Computed values

compound & space group & functional & theoretical E$_{gap}$ [eV] & measured \\
\hline
Sb2S3 & P21/c & HSE06+D3 & 2.0 & Sb2S3 (orthorhombic): band gap 1.7 eV (0 K, approximate) \\